Computed values

When Cu3Au-type PbPt3 is calculated with anisotropic Eliashberg theory in PBEsol, with spin-orbit coupling, the anisotropic Eliashberg Tc with SOC is 0.0 K.
We ran anisotropic Eliashberg theory in PBEsol, with spin-orbit coupling on LiPdTl2 (Fm-3m) and found that its anisotropic Eliashberg Tc with SOC is 1.2 K.
When ThPo (Pm-3m) is calculated with anisotropic Eliashberg theory in PBEsol, with spin-orbit coupling, the anisotropic Eliashberg Tc with SOC is 0.0 K.
When InLi2Tl (#225) is calculated with anisotropic Eliashberg theory in PBEsol, with spin-orbit coupling, the anisotropic Eliashberg Tc with SOC is 2.7 K.